With SevenNet-0 (machine-learned potential), we obtain for SnInCu2Pd2 (I4mm, No. 107) a Hill shear modulus of 18.28 GPa, a Hill-averaged Young's modulus of 51.79 GPa, a stiffness matrix element C11 of 118.3 GPa, a stiffness matrix element C12 of 97.04 GPa, a stiffness matrix element C13 of 89.10 GPa and a stiffness matrix element C33 of 145.6 GPa.
Calculations on CrNb5(010) surface (Cmmm, No. 65) (20.0 Å film) with r²SCAN yield an average DOS within approximately ±0.2 eV of the Fermi level of 1.176 states/eV per atom.
With r²SCAN, we obtain for Ru2TaGe(100) surface (I4/mmm, No. 139) (8.3 Å film) an E_surf of 2.43 J m⁻².
Calculations on AlIn3N3P (P3m1, No. 156) with r²SCAN yield a length of lattice vector a of 3.560 Å, a lattice parameter c of 11.93 Å, a density of 5.635 g/cm3, an average distance from each atom to its closest neighbor of 2.118 Å and a separation of the closest pair of atoms of 1.858 Å.
Calculations on LaAgSe2O8 (P-3m1) with HSE yield a calculated energy gap of 4.31 eV.
With r²SCAN, we obtain for Si substituting for Sb (site 2 of 3) in La2Pd3AuSb4 (C222) (1 in 12) a substitution energy of -0.06 eV.
Calculations on In3Cu(110) surface (P21/m, No. 11) (7.1 Å film) with GGA-PBEsol yield a calculated energy gap of 0.00 eV.
Calculations on a La atom occupying a Sr lattice site in SrHOI (C2/m, No. 12) (1 in 8) with r²SCAN yield a length of lattice vector a of 12.19 Å, a b lattice parameter of 4.422 Å, a lattice parameter c of 7.464 Å and a relative change in volume per atom of -0.270 %.
Calculations on Pt2RhCoFe8 (C2/m, No. 12) with GGA-PBEsol yield a ΔE_f of -0.03 eV/atom.
Calculations on a neutral Cs interstitial in AuCs4Br3 (Cmmm, No. 65) (32-atom cell, from the pure elements) with r2SCAN+D3(BJ) yield a formation enthalpy of 1.34 eV.
Calculations on Sn4CoPd (P4/mmm, No. 123) with vdW-DF-cx yield an average DOS within approximately ±0.4 eV of the Fermi level of 0.447 states/eV per atom.
With r²SCAN, we obtain for Al2BAs3(010) surface (Imm2, No. 44) (17.1 Å film) an electron affinity χ of 3.98 eV.
With GGA-PBEsol, we obtain for a neutral Pd-on-Ni antisite (4-fold site) in La2PdNi3As4 (P-4m2) (30-atom cell) an average DOS within approximately ±0.4 eV of the Fermi level of 0.451 states/eV per atom.
Calculations on a neutral Rb monovacancy in Zn3Rb2O4 (C2/c, No. 15) (36-atom cell, from the pure elements) with MACE-MPA-0+D3(BJ) (machine-learned potential) yield a formation enthalpy of 2.34 eV.
Calculations on a neutral C interstitial in LaRhAl4Si2 (P4/mmm) (32-atom cell, from the pure elements) with optB88-vdW (remark: doubtful: it includes the strain energy of another functional's geometry) yield a formation enthalpy of 2.02 eV.
Calculations on KFrCl2 (R-3m, No. 166) with HSE12s+SOC yield a calculated energy gap of 5.79 eV.
Calculations on the (10-10) surface of Y3NiZn2Al3 (P-62m) (18.0 Å film) with GGA-PBEsol yield a vacuum work function of 3.08 eV.
Calculations on UPS (P4/nmm) with HSE yield a highest spin moment of any atom of 1.827 Bohr magnetons. Experiment gives it an ordered moment of 1.6 μB (ZrSiS type, for U).
With r2SCAN+rVV10, we obtain for a P atom occupying a S lattice site (site 4 of 4) in Sn3ZrS8 (P-3m1, No. 164) (1 in 24) a calculated widest band gap in the vicinity of the Fermi level of 0.543 eV and a calculated electronic gap between occupied and empty levels of 0.543 eV.
Calculations on a Se atom occupying a Te lattice site in MnPd2Te4 (I41/amd, No. 141) (1 in 16) with GGA-PBEsol yield a substitution energy of -0.11 eV.
With r²SCAN, we obtain for a Bi atom occupying a S lattice site (site 3 of 3) in ordered ZnS0.6Te0.4 (R3m, No. 160) (1 in 12) a substitution energy of 3.14 eV.
With GGA-PBEsol, we obtain for neutral Zn on the Te site in ZnCaTeO5 (C2/c, No. 15) (32-atom cell) a calculated widest band gap in the vicinity of the Fermi level of 1.791 eV and a calculated electronic gap between occupied and empty levels of 0.000 eV.
With PET-OMat-S (machine-learned potential), we obtain for a neutral Mg monovacancy in Zn2MgS2Te (P3m1, No. 156) (54-atom cell, from the pure elements) a formation enthalpy of 3.71 eV.
Calculations on the (110) surface of Co4Pt3Pd2Ni (P4/mmm) (5.6 Å film) with r²SCAN yield a magnetic moment per atom of 1.13 μ_B/atom.